transition-state theory on rev-vdW-DF2//r2SCAN+rVV10 predicts that the reaction GeH4(g) → GeH3* + H* (dissociative adsorption) at neighbouring atoms of two dimers in one row (bare Si and bare Si) on clean Si(001)-2×1 (2.36 nm² cell) (remark: r2SCAN+rVV10 missed its lab check on barriers) has a lg(k/s⁻¹), adsorbed state → TS, at 800 °C of 11.1 and a lg(k/s⁻¹), adsorbed state → TS, at 1000 °C of 11.3.

HSE06 on r2SCAN+rVV10 geometries predicts that tetragonal (P42/nmc) HfO2 with Si on 6.25% of the cation sites and uncompensated vacancies on 1.56% of the O sites (stress-free, one quasi-random Hf30Si2O63 cell) (remark: not checked against measurements; the tetragonal cell is distorted, and is tetragonal only on average) has a HOMO offset relative to the polar orthorhombic Pca2_1 phase, with levels aligned at the anions of -0.37 eV and a conduction band minimum relative to that of the polar Pca21 phase (aligned at the anions) of -0.30 eV.

r2SCAN+rVV10//rev-vdW-DF2 predicts that Ir(EtCp)(cod) adsorbed on Ir(111) precovered with 5.6 NH per nm² (1.61 nm² cell, cod: 1,5-cyclooctadiene) (remark: the same calculation in rev-vdW-DF2 missed its lab check on clean surfaces; the layer has a lower arrangement that the search missed; the search may have missed a lower arrangement of the layer) has a surface binding energy of the adsorbate, E$_{b}$ (negative if bound) of -1.41 eV.

PBE0-D3(BJ)//ωB97X-D3(BJ) gives the reaction NH$_{2}$F(g) → NHF(g) + H(g) (remark: not checked against measurements) a dissociation energy at 0 K of 3.66 eV.